orthorhombic ZrGeSi [Cmcm, orthorhombic] was studied in r2SCAN, where its mean atomic volume equals 17.5 Å3/atom.
Within Boltzmann equation in r²SCAN, orthorhombic Cu$_2$GaBS$_4$ [Pna2$_1$, orthorhombic] (temperature: 300) is found to have an average κ$_L$ (r2SCAN, 300 K) of 6.74 W m⁻¹ K⁻¹, a lattice thermal conductivity along the least conductive direction at 300 K (BTE, r2SCAN) of 5.97 W m⁻¹ K⁻¹, an anisotropy factor κ$_{lat}$(max)/κ$_{lat}$(min) at T = 300 K from the BTE with the r2SCAN meta-GGA of 1.29, a mean phonon Γ/ω (r2SCAN, 300 K) of 2.1 % and an off-diagonal fraction κ$_{OD}$/κ$_L$ at 300 K (BTE, r2SCAN) of 2.74 %.
Within vdW-DF3-opt2, Rb4Pd2PoSe2S [Pmm2] is found to have a net magnetization of 0.00 μB/atom.
monoclinic Ti$_4$WO$_{11}$ [C2, monoclinic] (temperature: 300) was studied in Boltzmann equation in the hybrid HSE06, where its average lattice thermal conductivity at 300 K from the Boltzmann transport equation (HSE06) equals 3.83 W m⁻¹ K⁻¹, its HSE06 lattice thermal conductivity along the least conductive direction at 300 K equals 2.60 W m⁻¹ K⁻¹, its HSE06 anisotropy ratio (max/min) of the lattice thermal conductivity at 300 K equals 2.1, its mode-averaged phonon linewidth normalized by frequency at 300 K with the HSE06 hybrid functional equals 4.4 % and its coherence fraction κ$_C$/κ$_L$ at 300 K (HSE06, BTE) equals 21.04 %.
monoclinic BaCu$_2$O$_4$ [C2/m, monoclinic] was studied in r²SCAN+U, where its net magnetization equals 0.00 μB/atom.
Within r2SCAN, the (100) surface of Ti3TaO8 [P-4m2] is found to have a vacuum work function of 3.84 eV.
Within isotropic Eliashberg theory in r²SCAN, tetragonal YRh$_4$B$_4$ [P4$_2$/n, tetragonal] is found to have a superconducting transition temperature from isotropic Eliashberg theory of 0.0 K. When YRh4B4 (CeCo4B4 type, P42/nmc) is measured, the superconducting temperature is 11.3 K.
Within Boltzmann equation in r²SCAN, rhombohedral Cs$_3$Bi$_2$V$_3$O$_{12}$ [R3c, rhombohedral] (temperature: 300) is found to have a r2SCAN Boltzmann-equation mean phonon linewidth relative to frequency at 300 K of 15.25 %.
Within r²SCAN+rVV10, the (0001) surface of rhombohedral ScSbO$_3$ [R$\bar{3}$, rhombohedral] is found to have a surface energy per unit area of 0.12 J m-2.
cubic Sc$_2$Cd$_2$O [Fd$\bar{3}$m, cubic] was studied in r²SCAN+rVV10, where its highest nuclear quadrupole resonance frequency of ⁴⁵Sc equals 12.86 MHz.
tetragonal AcNbO$_4$ [I4$_1$/a, tetragonal] was studied in r2SCAN, where its net magnetization equals 0.00 μB/atom.
monoclinic NiCr$_2$O$_7$ [P2$_1$/c, monoclinic] was studied in r²SCAN+U, where its ΔE$_f$ equals -1.55 eV/atom.